In the lab, Tl3AsSe3 (R3m) shows a band gap of 1.3 eV. Calculations on Tl3AsSe3 (thallium arsenic selenide) (R3m, rhombohedral) with GGA-PBEsol yield a calculated band gap of 0.3 eV.